Calculated properties

Q: What does transition-state theory on rev-vdW-DF2//r2SCAN+rVV10 give for the reaction C7H18NO3Si* + H* → C7H19NO3Si at a full inhibitor layer of (3-aminopropyl)triethoxysilane (bound by APTES + H* → SiC7H18NO2* + C2H6O; 1.7 per nm²) on amorphous HfO2 with 6.7 OH per nm² (1.19 nm² cell) (remark: r2SCAN+rVV10 missed its lab check on layers' densities and losses; one patch of a glass that a learned potential made; the loss may only thin the layer; the reference surface relaxed to a lower form)?
A: The log10 of net reaction events per site per second at 150 °C, disregarding competing reactions is -18.3, the log10 of net reaction events per site per second at 250 °C, disregarding competing reactions is -10.4, the log10 of net reaction events per site per second at 350 °C, disregarding competing reactions is -5.1 and the log10 of net reaction events per site per second at 450 °C, disregarding competing reactions is -1.3.

Task: estimate the rev-vdW-DF2//r2SCAN+rVV10 result for the reaction [C2H6N]* + Mo(cht)(CO)3 → [C2H6N]Mo(cht)(CO)2* + CO (Mo(cht)(CO)3 = tricarbonyl(cycloheptatriene)molybdenum) at a full inhibitor layer of bis(dimethylamino)dimethylsilane (bound by SiMe2(NMe2)2 → SiC4H12N* + C2H6N*; 1.1 per nm²), less one molecule per cell, on clean TiN(100) surface (lateral cell area: 1.78 nm²) (remark: not checked against measurements; a spectator ligand has slipped on or left its metal; an unconfirmed saddle; other bonds change too).
Answer: transition-state energy relative to the separated reactants 1.03 eV and barrier height measured from the adsorbed state 2.63 eV

Task: estimate the ωB97M-V//r2SCAN+rVV10 result for the reaction Mo(C6H6)(C6H6·H)* + H2 → Mo(C6H6·H)(H2)* + C6H6 (with the co-reactant's H-H bond parted) on methylated amorphous SiO2 (a model of SiOCH), with 2.8 Si-CH3 and 1.4 OH per nm², carrying the product of O-H* + Mo(C6H6)2 → O-Mo(C6H6)(C6H6·H)* (lateral cell area: 1.45 nm²) (remark: not checked against measurements; a lower path may exist; one patch of a glass that a learned potential made; the slab may have a lower form).
Answer: barrier height measured from the adsorbed state 0.92 eV and transition-state energy relative to the separated reactants 0.84 eV